DFT results

With PBEsol, we obtain for the band of the bend of OH bonded to Si (mixed with the Si-O stretch of OH bonded to Si; motion of the slab's own bonds; the 2nd highest in wavenumber of 3 such; one mode per cell) at the reacting site before the step Ge-O-H* + Hf(NMe2)4 → Ge-O-Hf(NMe2)3* + HNMe2 (earlier: GeCl4 binds at O-H and loses Cl as HCl, then H2O replaces the grafted group's Cl with OH, releasing HCl (three times)) on α-cristobalite SiO2(101) with 4.9 single silanols per nm² (1.6 nm² cell) (remark: not checked against measurements; rough, from few k-points) an infrared band strength per cell, summed over the two in-plane axes of 50 km/mol.